* α-cristobalite SiO₂(101) at a hydroxyl coverage of 4.9 nm⁻² (one OH per silanol Si), reaction O-AlMe2* + H2O2 → O-AlMe(OOH)* + CH4 (co-reactant's ligand exchange; following O-H* + AlMe3 → O-AlMe2* + CH4; the grafted Al is bonded to one O and one OH of the surface), 1.63 nm² cell: transition-state theory on r²SCAN+rVV10 (remark: this method missed its lab check on barriers) log10 of the rate constant (s⁻¹) for reaction from the adsorbed state at 400 °C 7.8